Be2C4Hf3 in Pnnm, (210) surface plane | r²SCAN | surface energy 2.36 J m⁻²
AgAuO8Pd2Zn4 in Pmmm, (021) surface plane | r²SCAN (remark: may be polar) | surface energy 1.03 J m⁻²
InTe8TlY4 in R-3m, (0001) surface plane | r²SCAN+rVV10 | surface energy 0.14 J m⁻²
Ni2Be6Si in I41/amd, (102) surface, no spin | r²SCAN | surface energy 2.10 J m⁻²
BNi4Si in P-6, (10-10) surface plane, no spin | r²SCAN | surface energy 2.30 J m⁻²
RhPt2 in P-3m1, (01-11) surface | r²SCAN+rVV10 | surface energy 2.24 J m⁻²
CLa2O5 in Cmcm, (110) surface plane | r²SCAN | surface energy 0.55 J m⁻²
BrClNa2Rb2Sb2Sn2 in P-3m1, (10-12) surface plane | r²SCAN+rVV10 | surface energy 0.42 J m⁻²